Simulation summary

1. H elimination from adsorbed Ir(hfac)(CO)2, Ir(hfac)(CO)2* → Ir(CF3C(O)CC(CF3)O)(CO)2* + H*, on Ir(211) at a CO precoverage of 7.7 nm⁻², 1.82 nm² cell, hfac: hexafluoroacetylacetonate: harmonic transition-state theory on rev-vdW-DF2 (remark: this method missed its lab check on clean surfaces' barriers; may be too fast, as any rise to the separated fragments isn't counted) log10 of the reaction probability per collision from the gas (300 °C, if the layer doesn't block it) -6.6
2. a-InGaZnO (In:Ga:Zn = 2:1:1), O atom (bonded to 1 In and 2 Ga at 1.83 to 2.16 Å), defect-free quenched configuration #8: HSE06 on r2SCAN geometries (remark: such values missed their lab check; a learned potential made the glass) quadrupole coupling C_Q of ¹⁷O 4.67 MHz
3. α-Al2O3 (R-3c), Hf on Al's site next to interstitial O, charge 0, spin 1/2, about C1 symmetry: HSE06 (remark: this charge is never the stable one) net spin on all the Al atoms -0.02 electrons, net spin on all the Hf atoms 0.02 electrons, net spin on all the O atoms 1.00 electrons
4. a-InGaZnO (In:Ga:Zn = 1:2:1), Ga atom (bonded to 5 O at 1.86 to 1.98 Å), defect-free quenched configuration #8: r²SCAN (remark: such values missed their lab check; a learned potential made the glass) quadrupole coupling C_Q of ⁷¹Ga 11.7 MHz, field-gradient asymmetry η 0.40